Computed values

Q: What does WC give for an arsenic dopant on a tellurium site (next to 1 Cd, 2 Mg and 1 Zn) in MgCdZn2Te4 in Pm (12.5% As)?
A: The calculated widest gap near the Fermi level is 1.090 eV and the calculated gap between filled and empty levels is 0.000 eV.

Task: estimate the hybrid DFT (HSE06) result for a gold dopant on a nickel site (4-fold site) in NiTeO2 in P1 (1 in 8).
Answer: calculated widest gap near the Fermi level 0.959 eV, calculated gap between filled and empty levels 0.677 eV, net spin moment of the cell 1 μB and largest spin moment on one atom 1.631 μB

Q: What does DFT (r2SCAN) give for Be substituting for Bi in Bi2Si3O9 in P63/m (1 in 4)?
A: The calculated widest gap near the Fermi level is 4.859 eV.

Q: What does DFT (r2SCAN) give for a sulfur dopant on a tellurium site in GaBiTe2 in R-3m (1 in 14) (remark: doubtful: the k-mesh, or the interpolation on it, may be too coarse)?
A: The calculated widest gap near the Fermi level is 0.631 eV and the calculated gap between filled and empty levels is 0.631 eV.

Q: What does DD-r2SCANH give for RbLuO2 in P63/mmc?
A: The calculated widest gap near the Fermi level is 6.605 eV and the calculated gap between filled and empty levels is 6.605 eV.

Q: What does revPBE0 give for an indium dopant on a silicon site in andalusite (Al2SiO5) (1 in 4) (remark: doubtful)?
A: The calculated widest gap near the Fermi level is 3.746 eV.
Measurements on undoped Al2SiO5 (andalusite, Pnnm) find a band gap of 9.2 eV (300 K, normal-incidence specular reflectance).

Task: estimate the r2SCAN+D3(BJ) result for a neutral missing nitrogen atom (site 7 of 8) in In5Ga2AlN8 in P3m1 (48-atom cell).
Answer: calculated widest gap near the Fermi level 0.925 eV and calculated gap between filled and empty levels 0.000 eV

Q: What does mBEEF give for a neutral missing bromine atom in Ag3BrI2 in Cm (30-atom cell)?
A: The calculated widest gap near the Fermi level is 2.535 eV and the calculated gap between filled and empty levels is 0.000 eV.

Q: What does r2SCANh give for a neutral missing barium atom (8-fold site) in Ba2SiS4 in P21/m (28-atom cell) (remark: doubtful: the moment doesn't fit the electron count, so bands are partly filled on this k-mesh)?
A: The calculated widest gap near the Fermi level is 3.634 eV, the calculated gap between filled and empty levels is 0.000 eV, the net spin moment of the cell is 1 μB and the largest spin moment on one atom is 0.216 μB.

Task: estimate the PBE0 result for a neutral O vacancy (site 1 of 3) in Hf3VO8 in C2/m (36-atom cell) (remark: doubtful: the result may owe much to the strain of another method's geometry).
Answer: calculated widest gap near the Fermi level 1.550 eV and calculated gap between filled and empty levels 1.550 eV

Q: What does hybrid DFT (HSE06) give for a lead dopant on a tantalum site in ferroelectric LiTaO3 in R3c (1 in 8)?
A: The calculated widest gap near the Fermi level is 3.510 eV, the calculated gap between filled and empty levels is 0.243 eV, the net spin moment of the cell is 1 μB and the largest spin moment on one atom is 0.189 μB.
When undoped LiTaO3 (R3c) is measured, the band gap is 4.8 eV.

Q: What does Hartree-Fock give for a selenium dopant on a tellurium site (site 4 of 4) in HfSnTe4 in Cmc21 (1 in 24)?
A: The calculated widest gap near the Fermi level is 5.685 eV and the calculated gap between filled and empty levels is 5.685 eV.

Q: What does DD-RSH-CAM give for a neutral tungsten-on-molybdenum antisite in WMoSSe3 in P21/m (24-atom cell)?
A: The calculated widest gap near the Fermi level is 1.488 eV and the calculated gap between filled and empty levels is 1.488 eV.

Q: What does DFT-PBEsol give for a nitrogen dopant on an oxygen site (2-fold site) in SrBi2TiO6 in R3 (16.7% N)?
A: The calculated widest gap near the Fermi level is 1.855 eV and the calculated gap between filled and empty levels is 0.000 eV.

Task: estimate the PBEsol0 result for a neutral Se vacancy (site 1 of 2) in HgZn2SeTe2 in P1 (24-atom cell).
Answer: calculated widest gap near the Fermi level 1.857 eV and calculated gap between filled and empty levels 1.857 eV

Task: estimate the hybrid DFT (HSE06) result for CsK2ScP2O8 in P-3m1.
Answer: calculated widest gap near the Fermi level 6.101 eV and calculated gap between filled and empty levels 6.101 eV